Computed values

compound	symmetry	system	functional	remark	defect formation energy [eV]
PtNi₂B	No. 63	neutral V_Ni center, 24-atom supercell, referenced to the pure elements	DFT (PBEsol)	-	1.22
Hf4Zr2CN5	C2/m	neutral Hf vacancy, 36-atom cell, from the pure elements	MS0	doubtful: it includes the strain energy of another functional's geometry	2.64
Zr₂N₂O	No. 12	neutral V_N center (5-fold site), 30-atom supercell, referenced to the pure elements	hybrid DFT (HSE06)	doubtful: it includes the strain energy of another functional's geometry	3.88
LaAuO₃	No. 11	neutral V_O center (4-fold site), 30-atom supercell, referenced to the pure elements	hybrid DFT (HSE06)	-	2.33